Within r2SCAN+rVV10, fcc Au (111) on trigonal Ge<sub>2</sub>Sb<sub>2</sub>Te<sub>5</sub> (0001) is found to have a shortest distance across of 2.80 Å and an interface dipole of 0.908 eV.